According to r2SCAN+rVV10, Ag$_{3}$TaSe$_{2}$S$_{2}$ in Cmm2 (at T = 300 K) has a lattice thermal conductivity (a) of 1.3 W/(m K), a lattice thermal conductivity (b) of 1.5 W/(m K) and a lattice thermal conductivity (c) of 1.4 W/(m K). At the HSE06 + SOC level, electron transport in BaMgAsF in P4/nmm shows a highest power factor over relaxation time (300 K) of 2.9 ×10¹⁰ W/(m K² s), a highest power factor over relaxation time (600 K) of 8.4 ×10¹⁰ W/(m K² s) and a highest power factor over relaxation time (900 K) of 19 ×10¹⁰ W/(m K² s). According to r²SCAN, SrSc$_{2}$F$_{8}$ in C2/m has a volume of 11.5 Å³ per atom. According to r²SCAN, CaSi$_{2}$B$_{2}$O$_{8}$ in Pnma has a strongest Raman line of 609 cm-1, a strongest Raman line percent of area of 26, a strongest Raman line efficiency of 17 ×10⁻⁹ per cm per sr, a total Raman efficiency of 68 ×10⁻⁹ per cm per sr and a mean electronic permittivity of 2.70. According to r2SCAN + SOC, hole-type charge carriers in YBi$_{2}$InO$_{6}$ in P2$_{1}$/c has a Seebeck coefficient at 900 K (doping 1e+18 per cm³) of 819 μV/K, a Seebeck coefficient at 900 K (doping 1e+19 per cm³) of 621 μV/K, a Seebeck coefficient at 900 K (doping 1e+20 per cm³) of 422 μV/K and a Seebeck coefficient at 900 K (doping 1e+21 per cm³) of 222 μV/K. According to HSE06 + SOC, hole-type charge carriers in La$_{3}$ONS$_{2}$ in C2/m has a Seebeck coefficient at 300 K (doping 1e+18 per cm³) of 721 μV/K, a Seebeck coefficient at 300 K (doping 1e+19 per cm³) of 523 μV/K, a Seebeck coefficient at 300 K (doping 1e+20 per cm³) of 326 μV/K and a Seebeck coefficient at 300 K (doping 1e+21 per cm³) of 140 μV/K. At the r²SCAN level, chalcopyrite ZnGeAs$_{2}$ shows a static permittivity of 15.1. According to r²SCAN, LaCu$_{3}$S$_{3}$ in R$\bar{3}$ (at T = 300 K) has a median free path (heat carriers) of 20 nm, a median speed (heat carriers) of 2.4 km/s and a median lifetime (heat carriers) of 7.1 ps.